Computed values

Calculations on HgNbO3 (Pm-3m) with r2SCAN meta-GGA yield a formation energy from the elements of -1.88 eV per atom.
Calculations on NaSn2Sb2 (R3m) with r²SCAN+rVV10 yield a formation energy from the elements of -0.16 eV per atom.
Calculations on SrCa3Y2Hf8Zn3Te6 (I4/mmm) with DFT (PBEsol) yield a formation energy from the elements of -0.87 eV per atom.
Calculations on MgCdTe2 (P2/m) with r2SCAN meta-GGA yield a formation energy from the elements of -0.77 eV per atom.